Simulation summary

* tungsten diselenide [P-6m2]: HSE06 calculated energy band gap 1.59 eV; vs experimental value: WSe2 (P63/mmc): band gap 1.2 eV (n-type)
* Ba1 Nb1 S3 [Pm-3m], +1% (001) biaxial strain: HSE06 calculated energy band gap 0.00 eV
* Au3 Cu1 [I4/mmm]: PBEsol calculated energy band gap 0.00 eV; vs experimental value: Au3 Cu1 (ordered L1_2, Pm-3m): band gap 0 eV (metallic, no gap)
* Fe3 Ga1 N1 [Cmcm], +1.5% biaxial strain in (001), no Poisson relaxation: HSE06 calculated energy band gap 0.00 eV
* iridium, +4.5% shear deformation between [110] and [001]: HSE06 calculated energy band gap 0.00 eV; vs experimental value: unstrained Ir (fcc, Fm-3m): band gap 0 eV (a metal, no gap)
* Pt10FeNi [P2/m]: HSE06 (remark: not the ground state) calculated energy band gap 0.00 eV
* Hf2BiN [R3m]: vdW-DF2 calculated energy band gap 0.00 eV
* chalcopyrite zinc silicon phosphide [I-42d], -0.8% (110) biaxial strain: revPBE0 calculated energy band gap 2.63 eV; vs experimental value: unstrained ZnSiP2 (chalcopyrite, I-42d): band gap 2.07 eV (298 K, pseudodirect, possibly indirect)
* In1 Ni2 Pd1 Sb1 [P3m1], +1% (0001) biaxial strain: PBEsol+DMFT calculated energy band gap 0.00 eV
* C1 Hf2 In2 [R-3m]: HSE12s calculated energy band gap 0.00 eV
* gamma-selenium dioxide, +1.8% shear deformation between [001] and [100]: B1WC calculated energy band gap 4.95 eV
* Ti3Cu [Pm-3m], on the lattice of Zr3Cu: LAK calculated energy band gap 0.00 eV
* WV2SnS8 [P2/m]: HISS calculated energy band gap 0.00 eV
* S3 Si1 Tl2 [C2/m]: HSE06 calculated energy band gap 2.81 eV; vs experimental value: S3 Si1 Tl2 (P-1): band gap 2.6 eV
* C4 Nb3 [Immm], in the Nb3B4 lattice: r2SCAN calculated energy band gap 0.00 eV
* B1 zinc oxide, +0.75% axial strain in the [001] direction: HSE06 calculated energy band gap 2.67 eV; vs experimental value: unstrained ZnO (P63mc): band gap 3.2 eV (300 K)
* LiNb13O33 [C2/m], +0.75% shear strain between [100] and [010]: HISS (remark: doubtful: the cells may differ in a second way, such as a distortion that only some of them made, so their differences needn't come from the stated change) calculated energy band gap 3.98 eV
* Ba1 Ca1 Fe1 O6 Sr1 [F-43m]: HSE06 calculated energy band gap 0.00 eV
* As2 Ba1 O8 Ti1 [C2/m]: HSE06 calculated energy band gap 4.39 eV
* Be1 Cu1 Hg1 Se3 [Imm2], in the BeHgCuS3 lattice: HSE06 calculated energy band gap 0.00 eV
* phosphorus trifluoride [Ama2]: HSE06+D3 calculated energy band gap 7.28 eV
* NbPt2Se4Te2 [Cm], +0.5% uniaxial strain along [010]: EV93 calculated energy band gap 0.00 eV
* Pb5 Pt2 [R-3m]: HSE06 calculated energy band gap 0.00 eV
* ordered Sn0.25Ge0.75 [I-42d]: LDA calculated energy band gap 0.00 eV